MnCo3B2 in Fmm2, no. 42 by PBEsol → magnetic moment 0.84 μB per atom
RuCoNi in Pmm2, no. 25 by PBEsol → magnetic moment 0.60 μB per atom
Sc2MnMoO6 in R3, no. 146 by OFR2 → magnetic moment 0.49 μB per atom
DyAl3, (111) film, about 7 Å thick, with La for the outermost Dy by PBEsol (remark: doubtful) → magnetic moment 0.41 μB per atom